Computed values

Q: What does r²SCAN give for a Si dangling bond (backed by two Si and one O) with added SH near the interface of SiO2 on Si0.75Ge0.25(001) strained to Si (within Si0.75Ge0.25, 0.8 Å from interface no. 2) (remark: one site in one model; the site was built around H, so may be tight; a lower structure may be missing; not checked against measurements)?
A: The binding energy (positive if bound) relative to a free SH radical (charge 0 before and after) is 1.57 eV, the binding energy (positive if bound) relative to a free SH radical (Fermi level at the VBM of Si0.75Ge0.25) is 1.51 eV, the binding energy (positive if bound) relative to a free SH radical (Fermi level at mid-gap of Si0.75Ge0.25) is 1.57 eV and the binding energy (positive if bound) relative to a free SH radical (Fermi level at the CBM of Si0.75Ge0.25) is 1.57 eV.